| formula | symmetry | case | theory | remark | result | experiment |
|---|---|---|---|---|---|---|
| Mg2Zn3S5 | R3m | Br substituting for S (site 5 of 5), 6.67% Br | AM05 | - | computed widest gap near the Fermi level 2.171 eV; computed gap between filled and empty levels 0.000 eV | - |
| YFePt4 | P-6m2, #187 | - | GGA-PBEsol | - | energy of formation -0.52 eV per atom | - |
| Ge4ZrNbTi2O16 | I222, #23 | - | GGA-PBEsol | doubtful | density of states within about 0.4 eV of the Fermi level 0.204 states/eV per atom; spin polarisation near the Fermi level 5.42 % | - |
| ordered K0.5Na0.5Au | P4/mmm, #123 | - | GGA-PBE | - | density of states within about 0.2 eV of the Fermi level 0.150 states/eV per atom; mean Fermi velocity 6.462 10⁵ m/s | - |
| InAl4P3As2 | Cm, #8 | point defect Al_As^× (site 1 of 2), 30 atoms/cell | GGA-PBE | doubtful: the moment doesn't fit the electron count, so bands are partly filled on this k-mesh | net spin moment of the cell 0.666 μB; largest spin moment on one atom 0.055 μB | - |
| Co3Ni2Si10 | R-3m | Au substituting for Ni, 16.7% Au | GGA-PBEsol | - | density of states within about 0.4 eV of the Fermi level 0.231 states/eV per atom | - |
| alpha-Rh2O3 | - | point defect V_Rh^×, 40 atoms/cell | HSEsol | doubtful | computed widest gap near the Fermi level 1.073 eV | undoped Rh2O3 (I, R-3c): band gap 1.4 eV |
| PtInGa | F-43m, #216 | (110) surface, 8.8 Å slab | GGA-PBE | - | work function 4.29 eV | - |
| HfNbW2C3 | R3m, #160 | - | PET-OMat-S (machine-learned potential) | - | elastic constant C44 44.92 GPa; Poisson's ratio (Hill average) 0.342; longitudinal speed of sound in a polycrystal 5.476 km/s; transverse speed of sound in a polycrystal 2.685 km/s; elastic Debye temperature 388.0 K | - |
| Ga4TeSe2S | P3m1, #156 | point defect Ga_i^×, 32 atoms per supercell, pure elements as reference | PET-OMat-S (machine-learned potential) | doubtful: it includes the strain energy of another functional's geometry | defect formation energy 1.17 eV | - |
| C15 ZrMo2 | Fd-3m, #227 | point defect Mo_Zr^×, 24-atom host supercell, Mo-rich regime | r²SCAN | - | defect formation energy 1.28 eV | - |
| MgSiN2 | P3m1, #156 | (11-20) surface, 9.3 Å slab | r²SCAN | - | ionization potential 4.89 eV | - |
| PtTe2 | - | (10-10) film, about 14 Å thick, with S for the outermost Te | optB88-vdW | doubtful | density of states within about 0.2 eV of the Fermi level 0.489 states/eV per atom | - |
| tetragonal LaC2 | I4/mmm, #139 | point defect N_C, substitution level 1/16 | GGA-PBEsol | - | density of states within about 0.4 eV of the Fermi level 0.330 states/eV per atom | - |
| Ti4Co7Ge6 | Im-3m, #229 | - | GGA-PBEsol | doubtful: the average over energy may be far from the value at the Fermi level itself, and can even change the other way | density of states within about 0.4 eV of the Fermi level 0.615 states/eV per atom | - |
| pyrite FeS2 | Pa-3, #205 | (001) surface, 8.0 Å slab | GGA-PBEsol | doubtful | surface energy 1.38 J/m² | - |